{"compound": "Ca₂Mg₂AsS₂Cl", "space_group": "Imm2, No. 44", "method": "r2SCAN+D3(BJ)", "E_f [eV atom⁻¹]": -1.83}
{"compound": "Y₂ZrN₂", "space_group": "R3̄m, No. 166", "method": "rVV10", "E_f [eV atom⁻¹]": -1.41}
{"compound": "VRh₇", "space_group": "Fm3̄m, No. 225", "method": "DFT-HSE06", "E_f [eV atom⁻¹]": -0.22}
{"compound": "W₃Sn", "space_group": "Pm3̄n, No. 223", "method": "DFT-HSE06", "E_f [eV atom⁻¹]": 0.40}
{"compound": "InGa2", "space_group": "Fd-3m", "method": "PET-OMAD-S (machine-learned potential)", "E_f [eV atom⁻¹]": 0.05}
{"compound": "Sr₂Ca₂Pb₂P₂BiSb", "space_group": "Cm, No. 8", "method": "r2SCAN+SOC", "E_f [eV atom⁻¹]": -0.80}
{"compound": "GaAl₂BN₄", "space_group": "P3m1, No. 156", "method": "DFT-r2SCAN", "E_f [eV atom⁻¹]": -1.04}
{"compound": "Lu3TaO7", "space_group": "C2221", "method": "SevenNet-l3i5 (machine-learned potential)", "E_f [eV atom⁻¹]": -3.46}
{"compound": "TiHf₄", "space_group": "R3̄m, No. 166", "method": "MACE-MPA-0 (machine-learned potential)", "E_f [eV atom⁻¹]": 0.16}
{"compound": "LaTiAs2", "space_group": "R-3m", "method": "DFT-HSE06", "E_f [eV atom⁻¹]": -1.31}
{"compound": "MgCdPt₂In₂", "space_group": "P4̄m2, No. 115", "method": "WC", "remark": "doubtful: it includes the strain energy of another functional's geometry", "E_f [eV atom⁻¹]": -0.47}
{"compound": "Cd3SnS3Te", "space_group": "R3m", "method": "r2SCAN+rVV10", "E_f [eV atom⁻¹]": -0.60}
{"compound": "Ta₂Ru", "space_group": "I4/mmm, No. 139", "method": "BLYP", "E_f [eV atom⁻¹]": -0.28}
{"compound": "Hf₃GeSn₂", "space_group": "P3m1, No. 156", "method": "DFT (LDA)", "E_f [eV atom⁻¹]": 0.02}
{"compound": "Cd₄SO₃", "space_group": "P6₃mc, No. 186", "method": "DFT-PBEsol", "E_f [eV atom⁻¹]": -0.90}
{"compound": "BaP2", "space_group": "I41/amd", "method": "AM05", "E_f [eV atom⁻¹]": -0.75}
{"compound": "BaLaTe₂", "space_group": "P4/mmm, No. 123", "method": "optB86b-vdW", "remark": "doubtful: it includes the strain energy of another functional's geometry", "E_f [eV atom⁻¹]": -1.66}
{"compound": "V₂Al₃", "space_group": "C2/m, No. 12", "method": "DFT-HSE06", "E_f [eV atom⁻¹]": -0.33}
{"compound": "WC-type ruthenium monoboride", "method": "DFT-HSE06", "remark": "doubtful: it includes the strain energy of another functional's geometry", "E_f [eV atom⁻¹]": -0.47}
{"compound": "Li4IClBr2", "space_group": "I-4", "method": "vdW-DF-cx", "E_f [eV atom⁻¹]": -1.78}
{"compound": "Ga₂B₂AsBi₃", "space_group": "C2, No. 5", "method": "AM05", "remark": "doubtful: it includes the strain energy of another functional's geometry", "E_f [eV atom⁻¹]": 0.37}
{"compound": "Mg₄CdTe₅", "space_group": "R3m, No. 160", "method": "PET-MAD-S 1.6 (machine-learned potential)", "E_f [eV atom⁻¹]": -0.98}
{"compound": "Al₂BP₂As", "space_group": "P3m1, No. 156", "method": "DFT-r2SCAN", "E_f [eV atom⁻¹]": -0.40}
{"compound": "LiRh2Sn", "space_group": "Fm-3m", "method": "DFT-r2SCAN", "E_f [eV atom⁻¹]": -0.59}
{"compound": "Rb₂NaInI₄", "space_group": "P2/m, No. 10", "method": "DFT-HSE06", "E_f [eV atom⁻¹]": -1.35}
{"compound": "Sn₂Ge₃", "space_group": "Imm2, No. 44", "method": "DFT (LDA)", "remark": "doubtful: it includes the strain energy of another functional's geometry", "E_f [eV atom⁻¹]": 0.05}
{"compound": "TaPt₂S₃TeSe₂", "space_group": "Cm, No. 8", "method": "HSE06+D3(BJ)", "E_f [eV atom⁻¹]": -0.61}
{"compound": "Al₄P₂AsSb", "space_group": "Pmm2, No. 25", "method": "optB88-vdW", "remark": "doubtful: it includes the strain energy of another functional's geometry", "E_f [eV atom⁻¹]": -0.54}
{"compound": "Ti₂Ni₂Si", "space_group": "Immm, No. 71", "method": "vdW-DF2", "remark": "doubtful: it includes the strain energy of another functional's geometry", "E_f [eV atom⁻¹]": -0.38}
{"compound": "InBAl₃Sb₅", "space_group": "Imm2, No. 44", "method": "DFT-r2SCAN", "E_f [eV atom⁻¹]": -0.02}
{"compound": "BaYZn", "space_group": "P4/mmm, No. 123", "method": "r2SCAN+SOC", "E_f [eV atom⁻¹]": -0.07}
{"compound": "Ca₄AgAu₃P₄", "space_group": "Imm2, No. 44", "method": "PET-MAD-S 1.6 (machine-learned potential)", "E_f [eV atom⁻¹]": -0.96}